Calculated properties

GdScO3 with the perovskite structure, (001) film at +2% biaxial strain, space group P21/m, pseudocubic axes a ≤ b; DFT (PBEsol) (remark: the same calculation in r2SCAN+rVV10 missed its lab check; r2SCAN+rVV10 missed a lab check of how strain shifts anatase's soft mode); ω_soft (E ∥ a) 93 1/cm; ω_soft (E ∥ b) 120 1/cm; c-axis soft-mode frequency 166 1/cm; fraction of the a-axis ionic permittivity due to the soft mode 0.10; relative contribution of the soft mode to the lattice dielectric constant along b 0.50; relative contribution of the soft mode to the lattice dielectric constant along c 0.18
rutile cell of 8 TiO2 formula units in which 4 Al and 4 Ta occupy Ti sites, lowest arrangement found, stress-free, space group P-421m, the ideal rutile cell's axes a ≤ b; DFT (PBEsol) (remark: the same calculation in r2SCAN+rVV10 missed its lab check; undoped rutile TiO2 comes out much too soft); ω_soft (E ∥ a) 124 1/cm; ω_soft (E ∥ b) 124 1/cm; c-axis soft-mode frequency 347 1/cm; fraction of the a-axis ionic permittivity due to the soft mode 0.39; relative contribution of the soft mode to the lattice dielectric constant along b 0.39; relative contribution of the soft mode to the lattice dielectric constant along c 0.76
anatase TiO2 co-doped with 2 Sc and 1 Mo on Ti sites per 16 formula units, lowest arrangement found, stress-free, space group P-4m2, the ideal anatase cell's axes a ≤ b; DFT (PBEsol) (remark: the same calculation in r2SCAN+rVV10 missed its lab check; the soft mode is very sensitive to the pseudopotentials); ω_soft (E ∥ a) 28 1/cm; ω_soft (E ∥ b) 28 1/cm; c-axis soft-mode frequency 321 1/cm; fraction of the a-axis ionic permittivity due to the soft mode 0.74; relative contribution of the soft mode to the lattice dielectric constant along b 0.74; relative contribution of the soft mode to the lattice dielectric constant along c 0.57
rutile TiO2, (110) film strained 25% of the way to the lattice of IrO2, space group P42/mnm, the ideal rutile cell's axes a ≤ b; r²SCAN+rVV10 (remark: this method missed its lab check; functionals disagree on whether it's polar; its symmetry isn't settled; one mode may be slightly unstable; r2SCAN+rVV10 missed a lab check of how strain shifts anatase's soft mode; undoped rutile TiO2 comes out much too soft); ω_soft (E ∥ a) 86 1/cm; ω_soft (E ∥ b) 86 1/cm; c-axis soft-mode frequency 20 1/cm; fraction of the a-axis ionic permittivity due to the soft mode 0.50; relative contribution of the soft mode to the lattice dielectric constant along b 0.50; relative contribution of the soft mode to the lattice dielectric constant along c 1
Ruddlesden-Popper form of Sr3Hf2O7, (001) film at -2% biaxial strain, space group C2/c, the ideal Ruddlesden-Popper cell's axes a ≤ b; r²SCAN+rVV10 (remark: this method missed its lab check; r2SCAN+rVV10 missed a lab check of how strain shifts anatase's soft mode); ω_soft (E ∥ a) 106 1/cm; ω_soft (E ∥ b) 106 1/cm; c-axis soft-mode frequency 267 1/cm; fraction of the a-axis ionic permittivity due to the soft mode 0.12; relative contribution of the soft mode to the lattice dielectric constant along b 0.12; relative contribution of the soft mode to the lattice dielectric constant along c 0.42
KNbO3 with the perovskite structure, (001) film at +1% biaxial strain, space group Amm2, pseudocubic axes a ≤ b; DFT-LDA (remark: the same calculation in r2SCAN+rVV10 missed its lab check; the cell is polar, so this may be a frozen ferroelectric's response; r2SCAN+rVV10 missed a lab check of how strain shifts anatase's soft mode); ω_soft (E ∥ a) 215 1/cm; ω_soft (E ∥ b) 215 1/cm; c-axis soft-mode frequency 108 1/cm; fraction of the a-axis ionic permittivity due to the soft mode 0.45; relative contribution of the soft mode to the lattice dielectric constant along b 0.45; relative contribution of the soft mode to the lattice dielectric constant along c 0.96
rutile TiO2 with 1 Ti replaced by Ba and 2 interstitial hydrogen in a supercell of 8 formula units, lowest arrangement found, stress-free, space group Cm, the ideal rutile cell's axes a ≤ b; r²SCAN+rVV10 (remark: this method missed its lab check; the rutile cell is partly reconstructed; undoped rutile TiO2 comes out much too soft); ω_soft (E ∥ a) 243 1/cm; ω_soft (E ∥ b) 243 1/cm; c-axis soft-mode frequency 161 1/cm; fraction of the a-axis ionic permittivity due to the soft mode 0.34; relative contribution of the soft mode to the lattice dielectric constant along b 0.47; relative contribution of the soft mode to the lattice dielectric constant along c 0.11
SrTiO3 (perovskite, 4 f.u. cell, 3 Ba in place of Sr), lowest arrangement found, (110) film at +2% biaxial strain, space group Pm, pseudocubic axes a ≤ b; DFT-LDA (remark: the same calculation in r2SCAN+rVV10 missed its lab check; for one orientation of the dopants; the cell is polar, so this may be a frozen ferroelectric's response; r2SCAN+rVV10 missed a lab check of how strain shifts anatase's soft mode; omits the quantum motion that keeps real SrTiO3 non-polar); ω_soft (E ∥ a) 146 1/cm; ω_soft (E ∥ b) 146 1/cm; c-axis soft-mode frequency 160 1/cm; fraction of the a-axis ionic permittivity due to the soft mode 0.12; relative contribution of the soft mode to the lattice dielectric constant along b 0.12; relative contribution of the soft mode to the lattice dielectric constant along c 0.20
BaSnO3 with the perovskite structure, (111) film at +2% biaxial strain, space group R-3c, pseudocubic axes a ≤ b ≤ c; DFT-LDA (remark: the same calculation in r2SCAN+rVV10 missed its lab check; functionals give different space groups; r2SCAN+rVV10 missed a lab check of how strain shifts anatase's soft mode); ω_soft (E ∥ a) 120 1/cm; ω_soft (E ∥ b) 120 1/cm; c-axis soft-mode frequency 120 1/cm; fraction of the a-axis ionic permittivity due to the soft mode 0.20; relative contribution of the soft mode to the lattice dielectric constant along b 0.20; relative contribution of the soft mode to the lattice dielectric constant along c 0.26
TiO2:Al (rutile, 2 Al_Ti + 1 V_O in 16 f.u.), lowest arrangement found, (101) film at +2% biaxial strain, space group P1, the ideal rutile cell's axes; r²SCAN+rVV10 (remark: this method missed its lab check; the rutile cell can't hold a distortion that may lower it; for one orientation of the dopants; the cell is polar, so this may be a frozen ferroelectric's response; r2SCAN+rVV10 missed a lab check of how strain shifts anatase's soft mode; undoped rutile TiO2 comes out much too soft); ω_soft (E ∥ a) 80 1/cm; ω_soft (E ∥ b) 80 1/cm; c-axis soft-mode frequency 80 1/cm; fraction of the a-axis ionic permittivity due to the soft mode 0.21; relative contribution of the soft mode to the lattice dielectric constant along b 0.27; relative contribution of the soft mode to the lattice dielectric constant along c 0.47
rutile-phase TiO2, (110) film at +3% biaxial strain, space group Ima2, the ideal rutile cell's axes a ≤ b; DFT-LDA (remark: the same calculation in r2SCAN+rVV10 missed its lab check; the cell is polar, so this may be a frozen ferroelectric's response; r2SCAN+rVV10 missed a lab check of how strain shifts anatase's soft mode; undoped rutile TiO2 comes out much too soft); ω_soft (E ∥ a) 82 1/cm; ω_soft (E ∥ b) 82 1/cm; c-axis soft-mode frequency 72 1/cm; fraction of the a-axis ionic permittivity due to the soft mode 0.45; relative contribution of the soft mode to the lattice dielectric constant along b 0.45; relative contribution of the soft mode to the lattice dielectric constant along c 0.53
perovskite SrTiO3 with 1 Sc substituting for Ti and 1 H interstitial per 4 formula units, lowest arrangement found, stress-free, space group P1, pseudocubic axes a ≤ b ≤ c; r²SCAN+rVV10 (remark: this method missed its lab check; the cell is polar, so this may be a frozen ferroelectric's response; omits the quantum motion that keeps real SrTiO3 non-polar); ω_soft (E ∥ a) 112 1/cm; ω_soft (E ∥ b) 68 1/cm; c-axis soft-mode frequency 190 1/cm; fraction of the a-axis ionic permittivity due to the soft mode 0.12; relative contribution of the soft mode to the lattice dielectric constant along b 0.92; relative contribution of the soft mode to the lattice dielectric constant along c 0.23
SrTiO3 (perovskite, 8 f.u. cell, 7 Ba in place of Sr), one quasi-random cell, stress-free, space group R3m, pseudocubic axes a ≤ b ≤ c; DFT-LDA (remark: the same calculation in r2SCAN+rVV10 missed its lab check; the cell is polar, so this may be a frozen ferroelectric's response; omits the quantum motion that keeps real SrTiO3 non-polar); ω_soft (E ∥ a) 145 1/cm; ω_soft (E ∥ b) 145 1/cm; c-axis soft-mode frequency 145 1/cm; fraction of the a-axis ionic permittivity due to the soft mode 0.53; relative contribution of the soft mode to the lattice dielectric constant along b 0.53; relative contribution of the soft mode to the lattice dielectric constant along c 0.53
(110)-oriented TiO2/SiO2 superlattice in the rutile structure, 1 and 1 cation planes in turn, stress-free, space group Pmm2, the ideal rutile cell's axes a ≤ b; DFT-LDA (remark: the same calculation in r2SCAN+rVV10 missed its lab check; the cell is polar, so this may be a frozen ferroelectric's response; undoped rutile TiO2 comes out much too soft); ω_soft (E ∥ a) 243 1/cm; ω_soft (E ∥ b) 243 1/cm; c-axis soft-mode frequency 130 1/cm; fraction of the a-axis ionic permittivity due to the soft mode 0.44; relative contribution of the soft mode to the lattice dielectric constant along b 0.44; relative contribution of the soft mode to the lattice dielectric constant along c 0.22
anatase TiO2 co-doped with 4 Ga and 4 Sb on Ti sites per 8 formula units, lowest arrangement found, stress-free, space group P2/c, the ideal anatase cell's axes a ≤ b; DFT (PBEsol) (remark: the same calculation in r2SCAN+rVV10 missed its lab check); ω_soft (E ∥ a) 224 1/cm; ω_soft (E ∥ b) 224 1/cm; c-axis soft-mode frequency 441 1/cm; fraction of the a-axis ionic permittivity due to the soft mode 0.25; relative contribution of the soft mode to the lattice dielectric constant along b 0.25; relative contribution of the soft mode to the lattice dielectric constant along c 0.72
rutile TiO2, (110) film strained 25% of the way to the lattice of WO2, space group Imma, the ideal rutile cell's axes a ≤ b; DFT-LDA (remark: the same calculation in r2SCAN+rVV10 missed its lab check; r2SCAN+rVV10 missed a lab check of how strain shifts anatase's soft mode; undoped rutile TiO2 comes out much too soft); ω_soft (E ∥ a) 107 1/cm; ω_soft (E ∥ b) 107 1/cm; c-axis soft-mode frequency 101 1/cm; fraction of the a-axis ionic permittivity due to the soft mode 0.17; relative contribution of the soft mode to the lattice dielectric constant along b 0.17; relative contribution of the soft mode to the lattice dielectric constant along c 0.31
TiO2:Ga (rutile, 2 Ga_Ti + 1 V_O in 8 f.u.), lowest arrangement found, (101) film clamped to the lattice of RuO2, space group P1, the ideal rutile cell's axes; DFT-LDA (remark: the same calculation in r2SCAN+rVV10 missed its lab check; for one orientation of the dopants; r2SCAN+rVV10 missed a lab check of how strain shifts anatase's soft mode; undoped rutile TiO2 comes out much too soft); ω_soft (E ∥ a) 69 1/cm; ω_soft (E ∥ b) 69 1/cm; c-axis soft-mode frequency 139 1/cm; fraction of the a-axis ionic permittivity due to the soft mode 0.32; relative contribution of the soft mode to the lattice dielectric constant along b 0.33; relative contribution of the soft mode to the lattice dielectric constant along c 0.12
a (001) superlattice of rutile TiO2 and GeO2, 7 and 1 cation planes in turn, stress-free, space group C2/m, the ideal rutile cell's axes a ≤ b; DFT (PBEsol) (remark: the same calculation in r2SCAN+rVV10 missed its lab check; undoped rutile TiO2 comes out much too soft); ω_soft (E ∥ a) 58 1/cm; ω_soft (E ∥ b) 58 1/cm; c-axis soft-mode frequency 93 1/cm; fraction of the a-axis ionic permittivity due to the soft mode 0.41; relative contribution of the soft mode to the lattice dielectric constant along b 0.41; relative contribution of the soft mode to the lattice dielectric constant along c 0.63
rocksalt-structured MgO, stress-free, space group Fm-3m, pseudocubic axes a ≤ b ≤ c; DFT-LDA (remark: the same calculation in r2SCAN+rVV10 missed its lab check); ω_soft (E ∥ a) 414 1/cm; ω_soft (E ∥ b) 414 1/cm; c-axis soft-mode frequency 414 1/cm; fraction of the a-axis ionic permittivity due to the soft mode 1; relative contribution of the soft mode to the lattice dielectric constant along b 1; relative contribution of the soft mode to the lattice dielectric constant along c 1
perovskite SrTiO3 with 2 N for O and 1 O vacancy in 8 formula units, lowest arrangement found, stress-free, space group P1, pseudocubic axes a ≤ b ≤ c; DFT-LDA (remark: the same calculation in r2SCAN+rVV10 missed its lab check; functionals disagree on whether it's polar; the cell is polar, so this may be a frozen ferroelectric's response; omits the quantum motion that keeps real SrTiO3 non-polar); ω_soft (E ∥ a) 130 1/cm; ω_soft (E ∥ b) 84 1/cm; c-axis soft-mode frequency 109 1/cm; fraction of the a-axis ionic permittivity due to the soft mode 0.11; relative contribution of the soft mode to the lattice dielectric constant along b 0.48; relative contribution of the soft mode to the lattice dielectric constant along c 0.18
TiO2:Al (rutile, 2 Al_Ti + 1 V_O in 16 f.u.), lowest arrangement found, (110) film clamped to the lattice of MoO2, space group P1, the ideal rutile cell's axes a ≤ b; DFT (PBEsol) (remark: the same calculation in r2SCAN+rVV10 missed its lab check; the rutile cell can't hold a distortion that may lower it; functionals disagree on whether it's polar; for one orientation of the dopants; the cell is polar, so this may be a frozen ferroelectric's response; r2SCAN+rVV10 missed a lab check of how strain shifts anatase's soft mode; undoped rutile TiO2 comes out much too soft); ω_soft (E ∥ a) 40 1/cm; ω_soft (E ∥ b) 40 1/cm; c-axis soft-mode frequency 63 1/cm; fraction of the a-axis ionic permittivity due to the soft mode 0.61; relative contribution of the soft mode to the lattice dielectric constant along b 0.57; relative contribution of the soft mode to the lattice dielectric constant along c 0.45
Dy-doped anatase TiO2 with 2 Dy substituting for Ti and 1 oxygen vacancy per 12 formula units, lowest arrangement found, stress-free, space group P1, the ideal anatase cell's axes a ≤ b; DFT (PBEsol) (remark: the same calculation in r2SCAN+rVV10 missed its lab check; the anatase cell is partly reconstructed; the cell is polar, so this may be a frozen ferroelectric's response); ω_soft (E ∥ a) 187 1/cm; ω_soft (E ∥ b) 125 1/cm; c-axis soft-mode frequency 297 1/cm; fraction of the a-axis ionic permittivity due to the soft mode 0.06; relative contribution of the soft mode to the lattice dielectric constant along b 0.11; relative contribution of the soft mode to the lattice dielectric constant along c 0.11
SrTiO3 (perovskite, 8 f.u. cell, 1 Ba in place of Sr), stress-free, space group R3, pseudocubic axes a ≤ b ≤ c; DFT (PBEsol) (remark: the same calculation in r2SCAN+rVV10 missed its lab check; functionals disagree on how polar it is; the cell is polar, so this may be a frozen ferroelectric's response; its symmetry isn't settled; omits the quantum motion that keeps real SrTiO3 non-polar); ω_soft (E ∥ a) 28 1/cm; ω_soft (E ∥ b) 28 1/cm; c-axis soft-mode frequency 28 1/cm; fraction of the a-axis ionic permittivity due to the soft mode 0.15; relative contribution of the soft mode to the lattice dielectric constant along b 0.15; relative contribution of the soft mode to the lattice dielectric constant along c 0.15
perovskite SrTiO3 with 2 Ga for Ti and 1 O vacancy in 8 formula units, lowest arrangement found, stress-free, space group Pmm2, pseudocubic axes a ≤ b ≤ c; r²SCAN+rVV10 (remark: this method missed its lab check; the cell is polar, so this may be a frozen ferroelectric's response; its symmetry isn't settled; omits the quantum motion that keeps real SrTiO3 non-polar); ω_soft (E ∥ a) 44 1/cm; ω_soft (E ∥ b) -17 1/cm; c-axis soft-mode frequency 60 1/cm; fraction of the a-axis ionic permittivity due to the soft mode 0.12; relative contribution of the soft mode to the lattice dielectric constant along b 0.39; relative contribution of the soft mode to the lattice dielectric constant along c 0.97
Sn-doped rutile TiO2 (1 Sn replacing Ti in 8 formula units), (110) film at -2% biaxial strain, space group C2/m, the ideal rutile cell's axes a ≤ b; r²SCAN+rVV10 (remark: this method missed its lab check; r2SCAN+rVV10 missed a lab check of how strain shifts anatase's soft mode; undoped rutile TiO2 comes out much too soft); ω_soft (E ∥ a) 71 1/cm; ω_soft (E ∥ b) 71 1/cm; c-axis soft-mode frequency 224 1/cm; fraction of the a-axis ionic permittivity due to the soft mode 0.14; relative contribution of the soft mode to the lattice dielectric constant along b 0.14; relative contribution of the soft mode to the lattice dielectric constant along c 0.21
rutile TiO2 with 1 Zn for Ti and 1 O vacancy in 12 formula units, lowest arrangement found, stress-free, space group Pm, the ideal rutile cell's axes a ≤ b; DFT-LDA (remark: the same calculation in r2SCAN+rVV10 missed its lab check; the cell is polar, so this may be a frozen ferroelectric's response; undoped rutile TiO2 comes out much too soft); ω_soft (E ∥ a) 76 1/cm; ω_soft (E ∥ b) 76 1/cm; c-axis soft-mode frequency 36 1/cm; fraction of the a-axis ionic permittivity due to the soft mode 0.21; relative contribution of the soft mode to the lattice dielectric constant along b 0.21; relative contribution of the soft mode to the lattice dielectric constant along c 0.32
anatase-phase GeO2, stress-free, space group I41/amd, the ideal anatase cell's axes a ≤ b; DFT-LDA (remark: the same calculation in r2SCAN+rVV10 missed its lab check); ω_soft (E ∥ a) 312 1/cm; ω_soft (E ∥ b) 312 1/cm; c-axis soft-mode frequency 516 1/cm; fraction of the a-axis ionic permittivity due to the soft mode 0.68; relative contribution of the soft mode to the lattice dielectric constant along b 0.68; relative contribution of the soft mode to the lattice dielectric constant along c 1
LaLuO3 with the perovskite structure, (001) film at +2% biaxial strain, space group P21/m, pseudocubic axes a ≤ b; DFT (PBEsol) (remark: the same calculation in r2SCAN+rVV10 missed its lab check; r2SCAN+rVV10 missed a lab check of how strain shifts anatase's soft mode); ω_soft (E ∥ a) 74 1/cm; ω_soft (E ∥ b) 72 1/cm; c-axis soft-mode frequency 124 1/cm; fraction of the a-axis ionic permittivity due to the soft mode 0.15; relative contribution of the soft mode to the lattice dielectric constant along b 0.26; relative contribution of the soft mode to the lattice dielectric constant along c 0.19
CaZrO3 with the perovskite structure, (001) film at +2% biaxial strain, space group P21/m, pseudocubic axes a ≤ b; DFT-LDA (remark: the same calculation in r2SCAN+rVV10 missed its lab check; r2SCAN+rVV10 missed a lab check of how strain shifts anatase's soft mode); ω_soft (E ∥ a) 111 1/cm; ω_soft (E ∥ b) 55 1/cm; c-axis soft-mode frequency 166 1/cm; fraction of the a-axis ionic permittivity due to the soft mode 0.35; relative contribution of the soft mode to the lattice dielectric constant along b 0.84; relative contribution of the soft mode to the lattice dielectric constant along c 0.11
TiO2:Al (rutile, 2 Al_Ti + 1 V_O in 8 f.u.), lowest arrangement found, (101) film strained 50% of the way to the lattice of RuO2, space group P1, the ideal rutile cell's axes; r²SCAN+rVV10 (remark: this method missed its lab check; r2SCAN+rVV10 missed a lab check of how strain shifts anatase's soft mode; undoped rutile TiO2 comes out much too soft); ω_soft (E ∥ a) 276 1/cm; ω_soft (E ∥ b) 276 1/cm; c-axis soft-mode frequency 130 1/cm; fraction of the a-axis ionic permittivity due to the soft mode 0.16; relative contribution of the soft mode to the lattice dielectric constant along b 0.15; relative contribution of the soft mode to the lattice dielectric constant along c 0.20
Ruddlesden-Popper Sr3Ti2O7 with 2 Pb for Sr in 2 formula units, lowest arrangement found, stress-free, space group P-1, the ideal Ruddlesden-Popper cell's axes a ≤ b; DFT (PBEsol) (remark: the same calculation in r2SCAN+rVV10 missed its lab check); ω_soft (E ∥ a) 100 1/cm; ω_soft (E ∥ b) 134 1/cm; c-axis soft-mode frequency 67 1/cm; fraction of the a-axis ionic permittivity due to the soft mode 0.72; relative contribution of the soft mode to the lattice dielectric constant along b 0.45; relative contribution of the soft mode to the lattice dielectric constant along c 0.16
(110)-oriented TiO2/HfO2 superlattice in the rutile structure, 1 and 3 cation planes in turn, stress-free, space group Pm, the ideal rutile cell's axes a ≤ b; DFT-LDA (remark: the same calculation in r2SCAN+rVV10 missed its lab check; the cell is polar, so this may be a frozen ferroelectric's response; undoped rutile TiO2 comes out much too soft); ω_soft (E ∥ a) 197 1/cm; ω_soft (E ∥ b) 197 1/cm; c-axis soft-mode frequency 84 1/cm; fraction of the a-axis ionic permittivity due to the soft mode 0.38; relative contribution of the soft mode to the lattice dielectric constant along b 0.38; relative contribution of the soft mode to the lattice dielectric constant along c 0.14